First-principles data

amorphous Ga2O3 with an O vacancy, sample size 32 (sites that can act as electron traps), Fermi level at E_C
functional: r²SCAN
remark: a learned potential made the glass; not checked against measurements
site fraction with stable q = +2: 25 %

oxygen vacancy (V_O) in amorphous indium gallium zinc oxide with In:Ga:Zn = 3:2:1
functional: HSE06 (relaxed in HSE06)
remark: a learned potential made the glass; not checked against measurements; the RPA puts such levels lower in energy
SD over samples of the (+2/0) charge-transition level between the most stable sites of each charge: 0.20 eV

Si2N2O (Cmc2_1), silicon-site manganese, net magnetization 3 μB (q = 0), 4 μB (q = -1)
functional: r2SCAN + one-dimensional multiphonon theory with HSE06 coupling
remark: from an extrapolated curve; other routes probably dominate; such values missed their lab check badly, and real capture can be far faster
σ_p (direct multiphonon, 300 K, q = -1): 6.1e-16 cm²

uncovered (111) face of aluminum, O atom (bonded to 3 Al of the surface) of reacted Mo(CO)6 (split into C6MoO5 (on Al) and O (on Al)), adsorbate coverage of 0.91 per nm²
functional: RPBE ΔSCF on r2SCAN+rVV10 geometries
remark: not checked against measurements; other products may be lower
O 1s XPS chemical shift (work function of the adsorbate-free surface added) from O bound to C in gas-phase molybdenum hexacarbonyl: -4.80 eV

silanol-terminated SiO2(101) in the α-cristobalite structure, α_OH = 4.9 OH/nm² (single silanols only), reaction O-SiH2Me* + O3 → O-SiHMe(OOOH)* (oxidant's insertion; following O-H* + SiH3Me → O-SiH2Me* + H2; the grafted Si is bonded to one O of the surface), surface supercell of 1.63 nm²
functional: transition-state theory on r2SCAN+rVV10
remark: not checked against measurements; one determinant describes ozone poorly
log10 of the rate constant in s⁻¹ from the adsorbed state at 300 °C: 9.8
log10 of the rate constant in s⁻¹ from the adsorbed state at 400 °C: 10.0

Si(100)-(2×1)-H with singly H-terminated dimer atoms, reaction Si-H* + VOCl3 → Si-VOCl2* + HCl (ligand exchange on a hydrogen-ended surface), surface supercell of 1.18 nm²
functional: RPBE//r2SCAN+rVV10
remark: not checked against measurements; includes a rearrangement after desorption
energetic span of the reaction path, desorption included (largest rise from any state to a later one): 1.95 eV

amorphous Ta2O5 with an areal OH density of 4.7 groups/nm², reaction O-H* + O-Ti(OiPr)3* → (O)2Ti(OiPr)2* + iPrOH (later ligand exchange; following O-H* + Ti(OiPr)4 → O-Ti(OiPr)3* + iPrOH; the grafted Ti is bonded to two O and one OH of the surface), surface supercell of 1.27 nm²
functional: ωB97M-V//r2SCAN+rVV10
remark: r2SCAN+rVV10 missed its lab check on barriers; one patch of a glass that a learned potential made; the path ends above the lowest product, and the step's own rise may be far lower
energetic span of the reaction path, desorption included (largest rise from any state to a later one): 1.90 eV

O vacancy near the interface of SiO2 on the ±c polar faces of 4H-SiC, 3.1 Å into the amorphous SiO2 from interface 1, the Si face, (0001), of 4H-SiC against SiO2, total charge 0, reaction: Si-Si + NH3 → Si-NH2 + H-Si
functional: r²SCAN
remark: one path at one site in one model; the bonds that change differ from those named; an end point may not be fully relaxed; the reactants have a lower arrangement; not checked against measurements
ΔE_IS vs. neutral site + NH3(g): 0.66 eV

Mo(N(CH3)2)4* → Mo(N(CH3)2)3* + N(CH3)2* step on Si-covered Mo(321) (5.4 Si atoms per nm²), A = 1.67 nm²
functional: optB88-vdW//rev-vdW-DF2
remark: the same calculation in rev-vdW-DF2 missed its lab check on clean surfaces' barriers; the barrier may be too high, as the path starts above the reactants' lowest state; only an estimate, as no saddle converged
E_a from the adsorbed reactant: 0.77 eV
saddle-point energy with respect to the gaseous reactant: -0.65 eV

monolayer MoS2, with one top S in 16 missing, etch step SF4(g) → F (on 3 Mo) + SF3 (near the surface, with no covalent bond to it) (SF4 breaking its S-F bond), 1.40 nm² cell
functional: rev-vdW-DF2//r2SCAN+rVV10
remark: not checked against measurements
adsorption energy ΔE_ads of the unreacted species (more negative = more strongly bound): -0.30 eV

amorphous 4:1:1 indium-gallium-zinc oxide, In atom (bonded to 6 O; 3.52 Å from the defect) at an O vacancy with one H 3.2 Å away (charge -1; as H on metal; the missing O was bonded to 2 In, 1 Ga and 1 Zn; the metals nearest to the vacant site are Ga at 1.5 Å, In at 1.9 Å, In at 2.1 Å, Ga at 3.7 Å and In at 3.8 Å)
functional: r²SCAN
remark: such values missed their lab check, which had only other elements; a learned potential made the glass; it may ionize in a larger cell; metals trap two of the electrons, and in HSE06 such forms are almost never as stable as charge +1; includes a lasting rearrangement of the glass
¹¹⁵In NMR quadrupolar coupling parameter C_Q: 96 MHz
η (EFG): 0.42

hydroxylated w-ZnO(10-10) (3.0 terminal OH, 3.0 bridging OH and 3.0 H2O per nm²), reaction O-H* + MgCp2 → O-Mg(C5H5)* + CpH (first ligand exchange), surface supercell of 1.34 nm²
functional: r2SCAN+rVV10
remark: other bonds change too
zero-point vibrational contribution to the activation energy out of the adsorbed precursor state: -0.11 eV
ΔE_ZPE of the TS with respect to the separated reactants: -0.15 eV
ZPE correction to the adsorption energy of the unreacted adsorbed state: -0.04 eV
zero-point vibrational energy (ZPVE) correction to the reaction energy between separated reactants and separated products: -0.04 eV

amorphous 1:4:1 indium-gallium-zinc oxide, O atom (bonded to 1 In and 2 Ga; 3.98 Å from the defect) at interstitial H (charge -1; as H on metal; nearest metals Zn at 1.7 Å, In at 1.8 Å, Ga at 2.8 Å, Ga at 2.9 Å and Ga at 3.4 Å)
functional: LAK on r2SCAN geometries
remark: such values missed their lab check; a learned potential made the glass; usually not the lowest form at this charge
C_Q(¹⁷O): 5.45 MHz

TaN (P-6m2), bismuth diffusion by exchange with a vacancy, replacing nitrogen, with a nitrogen-site vacancy as its partner
functional: r²SCAN
remark: not checked against measurements; a structure wasn't relaxed in its final electronic state; activation energies built on it missed their lab check
migration barrier within the (001) plane: 4.70 eV
upper bound on the 3D migration barrier: 5.94 eV
highest saddle-point energy for solute jumps, relative to the most stable solute–vacancy pair: 3.82 eV

zinc-blende GaAs (F-43m), Ga on As's site next to Si on As's site, charge 0, spin 1/2, about C1 symmetry, nucleus: Ga with 3 As at 2.42 to 2.49 Å and 1 Ga at 2.50 Å, 2.5 Å from the atom with the most spin
functional: DD-PBE0 on HSE06 geometries
remark: sensitive to the k-mesh; the isotropic part lacks core polarization
isotropic hyperfine parameter a(⁶⁹Ga): 154 MHz
anisotropic part (A∥ − a_iso)/2 of the ⁶⁹Ga hyperfine interaction: 27.9 MHz

H3PO4-assisted hydrolysis of the Si–H bond in SiH3-H in aqueous solution, direct reaction in 1 M etchant without forming an adduct, 3 extra explicit solvent waters
functional: LC-ωPBE-D3(BJ)/SMD//B3LYP-D4
remark: this method missed its lab check; the change with temperature is unreliable
log10 of the pseudo-first-order Eyring rate constant per bond in s⁻¹ at 80 °C and 1 mol/L etchant: -7.0
log10 of the pseudo-first-order Eyring rate constant per bond in s⁻¹ at 160 °C and 1 mol/L etchant: -4.8

bare 4H-SiC(11-20), C atom (in C2H3O2; bonded to 2 O and C, and to C of the surface) of reacted acetic acid (split into C2H3O2 (on C and Si) and H (on C)), coverage 0.93 per nm²
functional: r2SCAN ΔSCF on r2SCAN+rVV10 geometries
remark: other products may be lower
C 1s core ionization energy (relative to the vacuum level of the surface with no adsorbate, calibrated using one experimental peak): 293.41 eV
C 1s CLS relative to the substrate component: 5.60 eV
C 1s XPS shift due to initial-state effects, measured from the substrate's own peak: 4.56 eV
relaxation contribution to the C 1s chemical shift with respect to the substrate peak: 1.04 eV

InF3(01-12) surface, ligand transfer F* + HCl → Cl* + HF, which hands Cl to a top In atom (originally bonded to 6 F), cell area 1.17 nm²
functional: HSE06-D3(BJ)//r2SCAN+rVV10
remark: r2SCAN+rVV10 missed its lab check on barriers; a more strongly bound state lies off this path
effective barrier including desorption, defined as the largest rise from any state to a later state: 0.61 eV

gas-phase EI fragmentation pathway ZrCl4(CO) + e⁻ → [ZrCl4]⁺ + CO + 2e⁻
functional: CCSD(T)//ωB97X-D3(BJ)
remark: not checked against measurements
0 K thermochemical threshold energy: 11.62 eV

aqueous HF plus H3O⁺ etching step breaking the Si-O bond of Si(CH2CH2CF3)(CH3)2-OSiH3 (silylated oxide or low-k film cluster model), 1 M pre-complexed etchant, +3 explicit H2O, direct reaction, no adduct formed
functional: r2SCAN-D4/SMD//B3LYP-D4
remark: this method missed its lab check
free energy of the pre-reaction complex with respect to the isolated reactants at 25 °C: 30.6 kJ/mol
relative Gibbs energy of the TS at 25 °C (Si-F formation, Si-O cleavage and 3 H transfers, separated reactants = 0): 87.7 kJ/mol
Gibbs energy ΔG of the post-reactive complex relative to the reactants at infinite separation (25 °C): 16.7 kJ/mol

layered hexagonal (held flat) AlN with Mg on 16.7% of the cation sites and Si on 16.7% of the cation sites, clamped to the wurtzite phase's (0001) plane at +3% biaxial strain, one quasi-random Al32Mg8Si8N48 cell
functional: r²SCAN
remark: not checked against measurements
lattice parameter a: 3.214 Å
c: 4.273 Å

C out-diffusion at the Ru(10-11) surface, θ_C = 1.5 nm⁻², IS: lowest subsurface minimum at depth ≤ 2.15 Å, FS: lowest on-surface minimum
functional: r2SCAN+rVV10 + harmonic transition-state theory on rescaled rev-vdW-DF2 geometries and vibrations
remark: the same calculation in rev-vdW-DF2 missed its lab check
lg(k/s⁻¹) at 200 °C: 13.0
lg(k/s⁻¹) at 300 °C: 13.1
lg(k/s⁻¹) at 400 °C: 13.1

bare a-Al2O3, Cl atom (in Cl3Zr; bonded to Zr; one of 2 alike) of reacted ZrCl4 (split into Cl3Zr (on Al and O) and Cl (on Al)), adsorbate coverage of 0.90 per nm²
functional: HSE06 ΔSCF on r2SCAN+rVV10 geometries
remark: its lab check passed, but had no case like this; one small patch, and a learned potential made the glass; other products may be lower
Cl 2p3/2 core ionization energy (relative to the vacuum level of the surface with no adsorbate, calibrated using one experimental peak): 204.95 eV

conversion of adsorbed RuHCl3 and adsorbed hydrogen into adsorbed RuCl3 and adsorbed H2 on Al/Ru-terminated RuAl(110)
functional: r2SCAN+rVV10//rev-vdW-DF2
remark: this method puts whole depositions too far uphill; the slab's lower magnetic state isn't used
ΔE_r (each adsorbed species calculated separately): 0.69 eV

polar orthorhombic Hf0.75Zr0.25O2 (space group 29) with cation-site Mg at 3.12% and compensating O vacancies on 1.56% of the O sublattice, stress-free, single Hf23Zr8MgO63 special quasirandom structure, collective polarization reversal through the Pbcm intermediate with oxygen crossing the cation planes
functional: HSE06 on r2SCAN+rVV10 geometries
calculated VBM–CBM gap (at the transition state): 5.05 eV

reaction Sc(acac)3* → Sc(acac)2* + acac* on Al/Sc-terminated Al3Sc(111) precovered with 4.9 CH3 per nm², 2.03 nm² cell, acac: acetylacetonate
functional: harmonic transition-state theory on rev-vdW-DF2
remark: this method missed its lab check on clean surfaces' barriers; DFT didn't follow the whole path; may be too fast, as any rise to the separated fragments isn't counted
200 °C forward rate constant, log10(k/s⁻¹): 2.6
300 °C forward rate constant, log10(k/s⁻¹): 4.5
400 °C forward rate constant, log10(k/s⁻¹): 5.8
log10 of the unblocked reaction probability per gas-surface encounter at 300 °C (no blocking by the layer): -5.6

initially clean amorphous InGaZnO4 after adsorption of 12.0 HCl/nm², cell area 1.16 nm²
functional: r2SCAN+rVV10
remark: a rebuilt layer, which a real surface needn't reach; one patch of a glass that a learned potential made
mean QTAIM (Bader) atomic charge in the starting surface, surface Zn subsequently bonded to 2 added Cl: 1.28 e
mean net atomic charge (Bader) after modification, surface Zn with 2 added Cl neighbors: 1.28 e
d_bb(Zn–O), mean over intact back bonds, before modification, surface Zn bonded to 2 added Cl: 1.825 Å
mean bond distance from surface Zn carrying 2 added Cl to its back-bonded O neighbours, intact bonds, after modification: 1.989 Å

the aqueous oxidation of the Si-H bond of SiF3-H by H2O2 with NH3, 3 further explicit waters, etchant at 1 mol/L, its parts already together, multistep oxidation
functional: DLPNO-CCSD(T)/CBS//B3LYP-D4 plus ωB97M-V/SMD solvation
remark: this method missed its lab check
free energy of intermediate 1 (adduct) at 25 °C with respect to the separated reactants: -11.2 kJ/mol
Gibbs free energy of TS2 (Si–O bond formation) relative to the separated reactants at 25 °C: 0.0 kJ/mol
Gibbs free energy of the second intermediate (adduct) relative to the separated reactants at 25 °C: 0.5 kJ/mol
Gibbs energy of the third transition state relative to the separated reactants (H-O forms, Si-H breaks, O-O breaks and H transfer, 25 °C): 53.2 kJ/mol
Gibbs energy ΔG of the post-reactive complex relative to the reactants at infinite separation (25 °C): -490.4 kJ/mol

m-HfO2, hydrogen-barium pair (H_i–Ba_Hf), net magnetization 0 μB (q = +1), 1 μB (q = 0)
functional: HISS
remark: a lower electronic state was found; one charge is never the lowest (negative U); the carrier changes its orbital on the way; the host also self-traps holes; such barriers missed their lab check, and real ones can be far lower
ΔE_b for hole capture, q = 0 (classical, from potential energy curves along the configuration coordinate): 0.11 eV
ΔE_b for h⁺ capture (Marcus), initial charge state 0: 0.16 eV

uncovered (111) face of iridium, C atom (bonded to 3 H and N) of intact adsorbed MeNH2, adsorbate coverage of 0.98 per nm²
functional: r2SCAN+rVV10
C-H bond distance: 1.09 Å
C-N bond distance: 1.48 Å
Δz above the uppermost heavy atom of the adsorbate-free surface: 3.0 Å

zinc-blende BN, nitrogen-site vacancy, net magnetization 1 μB (q = +2), 0 μB (q = +1)
functional: HSE06
ΔQ (+2/+1): 1.03 amu^½ Å
maximum atomic displacement between charge states +2 and +1: 0.15 Å

Ge(111), with one H on each top Ge atom, etch step (*Ge)GeH2(OH) → *GeH + GeH(OH)(g) (GeH(OH) leaving), 1.25 nm² cell
functional: RPBE//r2SCAN+rVV10
remark: r2SCAN+rVV10 missed its lab check on barriers
reaction barrier height: 1.52 eV
overall reaction barrier, taken as the greatest climb from any state to a later one on the energy profile including desorption: 1.52 eV